First-principles data

DFT-r2SCAN predicts that CaPd6Bi (space group #123) has a width of the energy range where the principal components of Re ε differ in sign of 0.00 eV and an average interband dielectric loss factor ε″ over the 800–2500 nm band of 33.
DFT-r2SCAN gives V5Mo4Ni (space group #123) a width of the energy range where the principal components of Re ε differ in sign of 0.00 eV and an average interband dielectric loss factor ε″ over the 800–2500 nm band of 65.